Computed values

| crystal | space group | system | theory | remark | result |
|---|---|---|---|---|---|
| tetragonal ZrBaN₂ | I4̄2d | - | LDA | - | electron effective mass 0.41 electron masses |
| K2CoF2Br2 | C2/m | - | r2SCAN | without LO-TO splitting | highest zone-center phonon 476 cm⁻¹ |
| orthorhombic Sn₂CaBaO₆ | Imm2 | - | r2SCAN | - | formation energy -2.43 eV per atom |
| chalcopyrite AlGaN₂ | - | -2.25% biaxial strain in the (001) plane | DD-r²SCANH | - | calculated band gap 5.01 eV |